Calculated properties

* O vacancy in the vicinity of the a-In3GaZn2O8/a-Al2O3 interface, 0.1 Å into the amorphous In3GaZn2O8 from interface 1, at a site bonded to 1 Al + 1 Ga + 1 In, Fermi level at the VBM of amorphous In3GaZn2O8, against O2 molecules: HISS (remark: one site in one model; a lower structure may be missing; not checked against measurements) ΔHf (q = +2) -2.83 eV
* gas-phase dissociation Mg(NEt2)(OH)⁺ → Mg(NEt2) + OH⁺: ωB97M-V//ωB97X-D3(BJ) (remark: not checked against measurements) fragmentation energy at 0 K 10.59 eV
* the gas-phase reaction AlH2(NEt2) → AlH3 + EtN=CHMe: r²SCAN-D4//PBE0-D3(BJ) (remark: not checked against measurements) molar enthalpy of reaction, Δ_rH_m, at 298 K 170.6 kJ mol⁻¹
* gaseous PEt3⁺, doublet, cation of: triethylphosphine: ωB97X-D3(BJ) net Hirshfeld charge on the P atom 0.45 e, charge per ethyl group (Hirshfeld) 0.18 e, Hirshfeld atomic spin population of phosphorus 0.71, Hirshfeld spin population on each ethyl ligand 0.1
* a-SiCN:H with 21 at.% H (modeled as Si46N32C26H28), reaction Si-N + NH3 → Si-NH2 + H-N of one molecule with one Si-N bond, at one 1.84 Å bond picked for a low transition state, with the attacked Si bonded to 1 N and 3 C, and the leaving N to 3 Si at angles of 84° and 132° to the bond: PBE0-D3(BJ) on r²SCAN+rVV10 geometries (remark: the glass is a bond-switching model; this glass's gap and easiest reactions may be those of defects) calculated Γ-point band gap of the cell before the molecule is introduced 4.65 eV, calculated band gap Eg of the simulation cell (Γ point, pre-reactive complex) 4.65 eV, calculated zone-center band gap of the transition-state supercell 4.62 eV, calculated Γ-point band gap of the product supercell 4.71 eV
* N on O's site in amorphous In-Ga-Zn oxide (In:Ga:Zn = 4:1:1), at an O site originally bonded to Ga at 1.85 Å, Ga at 1.87 Å, In at 2.13 Å: HSE06 hybrid DFT (remark: a learned potential made the glass; not checked against measurements, and a related check on crystals missed; a single hole may be bound too weakly; one site in one model) U_eff 0.79 eV
* gas-phase dissociative ionization e⁻ + AsCl2(OtBu) → AsCl(OtBu)⁺ + Cl + 2 e⁻: r²SCAN-D4//ωB97X-D3(BJ) (remark: not checked against measurements) Eth (thermochemical, 0 K) 10.70 eV
* h-boron nitride [No. 194], Co replacing B: DD-RSH-CAM (remark: this method missed its lab check on levels) ZPL energy for electron capture by the 0 charge state 3.52 eV, Franck-Condon shift dFC for capture of an electron by a center of charge 0 0.47 eV, average phonon energy for electron capture in charge state 0 142 meV, lower limit of the Huang-Rhys parameter for electron capture at q = 0 3.3, classical barrier height Eb for radiationless electron capture at defect charge 0 5.03 eV, peak photon energy emitted if electron capture by the 0 charge state is radiative 3.06 eV